According to PBEsol, a neutral rhodium-on-silicon antisite in MgRhSi2 (space group #63) (vs. pure elements, 32 atoms/cell) has a defect formation enthalpy ΔHf of 0.3 eV. According to TPSSh, H substituting for O in cubic CaSiO3 perovskite (space group Pm-3m) (1 in 24) has a theoretical largest energy gap near the Fermi level of 3.668 eV, a theoretical electronic gap between occupied and empty levels of 1.012 eV, a net spin magnetisation per cell of 0.999 μ_B and a largest on-site spin moment of 0.191 μ_B. At the HSE06 level, CdTe (space group #61) shows a theoretical lowest direct bandgap of 1.636 eV. When CdTe (zincblende, F-43m) is measured, the band gap is 1.56 eV (300 K). At the HSE06 level, the (100) surface of AuAg4In (space group Cmmm) (4.1 Å film) (remark: doubtful: the k-mesh, or the interpolation on it, may be too coarse) shows a work function of 4.1 eV. At the WC level, ScTi3 (space group P63/mmc) shows a near-Fermi-level density of states (DOS, window half-width ≈ 0.4 eV) of 1.293 states/eV per atom. According to r2SCAN, the (10-11) surface of WN2 (space group P6422) (11.9 Å film) has a mean nearest-neighbor separation of 1.790 Å, a distance between the top and bottom atomic planes of the slab of 10.58 Å and a shortest interatomic distance of 1.700 Å. At the r2SCAN level, the (11-20) surface of KYO2 (space group #194) (thickness t = 8.6 Å) shows an ionization potential of 3.3 eV. At the HSE06 level, a neutral yttrium vacancy (13-fold site) in Y8Ni (space group #189) (in the nickel-rich limit, using a cell of 27 atoms) (remark: doubtful: it includes the strain energy of another functional's geometry) shows a defect formation enthalpy ΔHf of 1.7 eV. According to DD-RSH-CAM, nitrogen-site nickel in pyrite-type SiN2 (1 in every 32 substituted) has a theoretical electronic gap between occupied and empty levels of 3.835 eV, a net spin magnetisation per cell of 1 μ_B and a largest on-site spin moment of 0.799 μ_B. According to LDA, the (110) surface of ZrTi2C3 (space group #139) (thickness t = 8.9 Å) (remark: doubtful: it includes the strain energy of another functional's geometry) has a surface energy per unit area of 1.9 J/m². According to PBEsol, the (11-20) surface of HgZn2S3 (space group #156) (thickness t = 3.9 Å) has an E_vac − E_CBM of 3.9 eV. According to PBEsol, Au substituting for Ag (13-fold site) in Ag4CuIn (space group P4/mmm) (1 in 16) has a near-Fermi-level density of states (DOS, window half-width ≈ 0.4 eV) of 0.296 states/eV per atom.